Calculated properties

## LiLa3Ta2O8F4 in C2/c
r2SCAN with spin-orbit coupling, ΔSCF scaled to measurement results
Bi³⁺ A-band absorption energy: 4.47 eV